Q: What does r2SCAN give for an O atom (bonded to 3 In; 3.34 Å from the defect) at an O vacancy (charge 0; the missing O was bonded to 1 In, 1 Ga and 1 Zn; nearest metals Ga at 1.7 Å, Zn at 1.8 Å, In at 2.4 Å, Zn at 3.2 Å and In at 3.4 Å) in a-InGaZnO₄ (remark: not checked against measurements; a learned potential made the glass; with the core hole its sign may differ)?
A: The initial-state O 1s core-level shift (CLS) from the mean O binding energy in the defect-free film is -0.13 eV and the initial-state chemical shift of the O 1s XPS binding energy from the same atom's defect-free value is 0.07 eV.